First-principles data

Mg at the Σ3 (112)[1-10] symmetric tilt grain boundary in fcc Rh (substituting for Rh 3.6 Å from the boundary plane, one solute atom per 0.71 nm²) was studied in r2SCAN (remark: this method missed its lab check), where its E_seg vs. substitutional solute in bulk Rh (E_seg < 0: segregation favored) equals -0.07 eV.
Within ωB97M-V//ωB97X-D3(BJ), the gas-phase dissociation Si(SiCl3)Cl → SiCl + SiCl3 (remark: not checked against measurements) is found to have a dissociation energy at 0 K of 2.61 eV.
An O atom (bonded to 2 In, 1 Ga and 1 Zn; 2.70 Å from the defect) at an O vacancy holding one H (charge -1; as H on metal; the missing O was bonded to 2 Ga and 2 Zn; nearest metals Zn at 1.3 Å, Zn at 1.6 Å, Ga at 2.3 Å, In at 2.8 Å and Ga at 3.2 Å) in a-InGaZnO4 model prepared by cooling at 3 K/ps was studied in r2SCAN (remark: not checked against measurements; a learned potential made the glass; it may ionize in a larger cell; metals trap two of the electrons, and in HSE06 such forms are almost never as stable as charge +1; without the cell's charged background, about 0.2 eV higher per unit of positive charge; with the core hole its sign may differ), where its initial-state chemical shift of the O 1s binding energy from its mean in the defect-free film equals 0.01 eV and its initial-state O 1s core-level shift (CLS) from the same atom's binding energy in the pristine structure equals 0.04 eV.
an H atom at an interstitial site inside a suspended 1T-ZrS2 monolayer was studied in HSE06 (remark: a shallow level, mostly set by the cell's size; depends on the cell's size; the same atoms are lower as another defect; one charge is never the lowest in HSE06 (negative U); such values missed their lab check), where its (0/+) thermodynamic transition level above the valence band edge equals 1.79 eV, its donor ionization energy (0/+) equals 0.26 eV and its position of the +1/0 defect transition level relative to E_vac equals -5.32 eV.
the Langmuir–Hinshelwood step MoOCl4* + SiH3* → MoOCl3* + SiH3Cl* on Mo(321) was studied in RPBE//rev-vdW-DF2 (remark: only an estimate, as no saddle converged; further bonds break past the saddle), where its transition-state energy relative to the separately adsorbed reactants equals 0.77 eV.
The reaction HfBr4* → Hf vacancy + HfBr4(g) at a top Hf atom (originally bonded to already come out onto the surface, 6.3 Å from its site, and has 6 F) on m-HfO2(-111) fluorinated to 18.3 F per nm² (with surface reconstruction, 1.31 nm² surface cell) was studied in ωB97M-V//r2SCAN+rVV10 (remark: not checked against measurements; a state may be metastable; the surface has many rebuilt forms, and lower ones may exist; the surface is metastable, as it has a lower form), where its desorption energy of the etching product equals 2.73 eV.
fluorinated β-Ga2O3(010) (rearranged, terminal + bridging F) with 5.8 HF/nm² adsorbed (1.37 nm² supercell) was studied in RPBE//r2SCAN+rVV10 (remark: a rebuilt layer, which a real surface needn't reach), where its change in the vacuum level from the unmodified surface, with potentials aligned deep in the slab equals -1.76 eV.
The reaction MoOF4 → MoOF3* + F* on hydroxylated monoclinic ZrO2(-111), with 4.5 bridging OH per nm² (1.33 nm² cell, gas at 10 Pa) was studied in transition-state theory on HSE06-D3(BJ)//r2SCAN+rVV10 (remark: r2SCAN+rVV10 missed its lab check on sticking probabilities; includes a rearrangement of the surface; the product can fall back, so it assumes a further step that takes 1 s; with estimated vibrations), where its log10 of the net rate per site in s⁻¹ at 150 °C, ignoring competing reactions equals -15.6, its log10 of the net rate per site in s⁻¹ at 250 °C, ignoring competing reactions equals -12.7, its log10 of the net rate per site in s⁻¹ at 350 °C, ignoring competing reactions equals -10.7 and its log10 of the net rate per site in s⁻¹ at 450 °C, ignoring competing reactions equals -9.2.
Within harmonic transition-state theory on r2SCAN+rVV10//rev-vdW-DF2, the reaction CH2CNC* → CH2C* + CN* on Ru(0001) (remark: the same calculation in rev-vdW-DF2 missed its lab check on barriers) is found to have a lg(k_fwd/s⁻¹) at 200 °C of 8.9, a lg(k_fwd/s⁻¹) at 300 °C of 9.7, a lg(k_fwd/s⁻¹) at 400 °C of 10.3 and a log10 of the reverse rate constant in s⁻¹ at 300 °C, per site at unit coverages of 0.8.
Within LAK on r2SCAN geometries, InGaZnO4:W (R3m) at a doping concentration of 7.7×10²⁰ cm⁻³ (6.25% of In replaced) (crystal with Ga and Zn in separate layers, periodic array of neutral dopants, at the undoped r2SCAN lattice, site symmetry 3m, no spin-orbit coupling) (remark: not checked against measurements; its carriers are neither clearly free nor bound) is found to have a majority-spin energy shift due to doping of the lowest-lying state of the split conduction band bottom of -0.018 eV, a spectral weight of the lowest sublevel of the split conduction band edge (majority spin) of 88 %, a doping-induced shift of the second-lowest sublevel of the split conduction band edge (majority spin) of 0.377 eV and a spectral weight of the second-lowest level into which the conduction band edge splits (majority spin) of 11 %.
the reaction Al(N(CH3)2)Cl2* → AlCl2* + N(CH3)2* on Al/Rh-terminated RhAl(110) was studied in harmonic transition-state theory on optB88-vdW//rev-vdW-DF2 (remark: the same calculation in rev-vdW-DF2 missed its lab check on barriers), where its lg(k_fwd/s⁻¹) at 200 °C equals 5.1, its lg(k_fwd/s⁻¹) at 300 °C equals 6.4, its lg(k_fwd/s⁻¹) at 400 °C equals 7.4, its log10 of the reverse rate constant in s⁻¹ at 300 °C, per site at unit coverages equals 9.8 and its log10 of the reactive uptake coefficient per gas-surface collision at T = 300 °C equals 0.0.
interstitial H near the a-HfO2/a-InGaZnO4 interface (1.8 Å into the amorphous HfO2 from interface 1, bonded to 1 O in charge +1 and to 1 In + 1 Zn in charge -1, E_F at the VBM of amorphous InGaZnO4, vs. H2 molecules) was studied in HSE06 (remark: one site in one model; not checked against measurements), where its formation energy for a defect charge of +1 equals -3.48 eV.
Within scalar-relativistic CCSD(T), an isolated system of one neutral sulfur atom and one neutral lutetium atom (lowest unrestricted SCF solution located) (remark: less sure, as one determinant describes the pair poorly; unlike r2SCAN's) is found to have a number of excess majority-spin electrons at a distance of 1.1 Å of 1.
Within RPBE-D3//r2SCAN+rVV10, adsorbed W(CO)6 on TMS-capped α-cristobalite SiO2(101), 2.4 O-TMS/nm² and 2.4 OH/nm² (molecularly adsorbed at 0.61 per nm²) (remark: not checked against measurements; one of several forms of this termination) is found to have a ΔE_ads (negative means binding) of -0.52 eV.
Within ωB97M-V/SMD//B3LYP-D4, the first intermediate in the aqueous cleavage of the Ge-O bond of GeCl2(OH)-OGeH3 (a cluster model of GeO2) by acid hydrolysis with H3O⁺ (3 further explicit waters, etchant at 1 mol/L, associative path; at this point: adduct) is found to have a Wiberg bond index (WBI) for the Ge-O bond to the departing group of 0.74, an intrinsic atomic orbital (IAO) charge on the Ge center of 1.43 e and a net atomic charge of the leaving O from IAO population analysis of -0.89 e.
Within PBE0-D3(BJ)//ωB97X-D3(BJ), electron-impact ion-pair formation from gas-phase NiHBr giving NiBr⁺ and H⁻ (remark: not checked against measurements; a ground state's spin is unsure) is found to have a reaction threshold energy from thermochemistry at 0 K of 10.56 eV.
Within HSE06 on r2SCAN+rVV10 geometries, single-layer MoSe2 stacked on polar single-layer Ga2Se3 with the α-In2Se3 structure ((2×2)/(√3×√3)R30° supercell, polar layer strained to match, polarization pointing toward MoSe2 on its tetrahedral side) (remark: not checked against measurements) is found to have a calculated band gap E_g of 1.6 eV.
Within r2SCAN on r2SCAN+rVV10 geometries, one Ne atom in amorphous Si28B24N54C8H10 cell representing SiBCN with 8 at.% H (bottleneck in one cell, ring of 6 Si + 3 B + 2 C + 7 N, center 1.53 Å from the closest atom of the pristine glass, closest contact d(Ne–H) = 1.89 Å) (remark: not checked against measurements; the glass is a bond-switching model) is found to have an overall permeation barrier along the optimal minimum-energy path (MEP) through the glass, referenced to the isolated gas species of 0.51 eV and a bottleneck energy of the easiest diffusion path through the glass, relative to the most stable site of 0.57 eV.
Within transition-state theory on ωB97M-V//r2SCAN+rVV10, the reaction O-H* + HfCl4 → O-HfCl3* + HCl at a full inhibitor layer of hexanethiol (bound by HexSH + OH* → C6H13S* + H2O; 4.2 per nm²) on amorphous HfO2 with 6.7×10¹⁴ OH/cm² (in-plane cell area 1.19 nm², pressure of the gas 10 Pa) (remark: not checked against measurements; from a constrained structure, not a true saddle; one patch of a glass that a learned potential made; the separated products may be too high; the true top may be higher; with estimated vibrations) is found to have a log10 of the net rate per site in s⁻¹ at 150 °C, ignoring competing reactions of -4.7, a log10 of the net rate per site in s⁻¹ at 250 °C, ignoring competing reactions of -4.0 and a log10 of the net rate per site in s⁻¹ at 350 °C, ignoring competing reactions of -3.6.
Within LDA, vacancy-compensated Ga-doped Hf0.5Zr0.5O2 in the antipolar Pbca structure, 12.5% Ga on cation sites, 3.12% V_O on O sites (stress-free, Hf14Zr14Ga4O62 SQS supercell, one configuration) (remark: not checked against measurements) is found to have a calculated band gap E_g (counting any defect levels) of 3.8 eV.
Within r2SCAN+rVV10, the etch step (*N)SiF3 + H(g) → *N• + SiHF3(g) (H• breaking the last Si-N back bond, from the Si side; once the site has reacted with 2 HF) on Si3N4 (amorphous, surface F: 4.3 nm⁻², surface NH: 4.3 nm⁻²) (at a site with one Si that starts bonded to F at 1.57, F at 1.58, F at 1.58 and N at 1.67 Å, whose 1.67 Å bond breaks, 1.16 nm² cell) (remark: its edge-sharing tetrahedra may be unusually reactive; one patch of a glass that a learned potential made; one site of one small amorphous model; the surface is metastable, as it has a lower form) is found to have a vacuum-referenced energy of the slab's highest occupied state after reaction and desorption of any volatile product of -6.03 eV, an E_LUMO − E_vac of the slab (after the step, any gaseous product desorbed) of -5.07 eV and a dipole moment change Δμ_z per cell (z pointing out of the surface, after minus before the step, any volatile product removed) of 0.10 e Å.
Al on Zn's site in wurtzite ZnO [P63mc] (charge +1, no free-carrier scattering, 1e20 defects/cm³) was studied in PBEsol (partly with r2SCAN force constants) + T-matrix and Boltzmann transport (remark: the same calculation in r2SCAN missed its lab check on dopants that give free carriers; the defect's scattering is probably a little low; the longest shear waves are probably too slow), where its mode-averaged phonon-defect scattering rate at ν = 0.5 THz equals 0.021 ns⁻¹ and its mode-averaged phonon-defect scattering rate at ν = 1 THz equals 0.28 ns⁻¹.
body-centered cubic W(100) covered by a thin melt-quenched SiC overlayer (areal atomic density of layer 44 nm⁻², 2 samples averaged, 161 Å² periodic surface cell) was studied in r2SCAN + Boltzmann transport (remark: this method missed its lab check; a learned potential made the layer; the bare face reconstructs in this cell), where its fraction of drift momentum lost in surface scattering, 1 - p (0 if specular) equals 0.552 and its dρ/d(1/t) per surface in the thick-film limit equals 10.74 μΩ cm nm.
3-atom W cluster on the Ir(111) surface (lowest-energy flat-lying configuration) was studied in r2SCAN+rVV10, where its minimum W-W interatomic distance in the cluster equals 2.50 Å, its shortest interatomic distance to Ir in the surface equals 2.50 Å, its Bader charge transfer from the cluster to the support (positive when the cluster loses electrons) equals 1.74 e, its net Hirshfeld spin moment of the cluster equals 0.0 Bohr magnetons and its cluster adhesion energy referenced to the unrelaxed gas-phase cluster in its supported shape (positive means bound) equals 13.91 eV.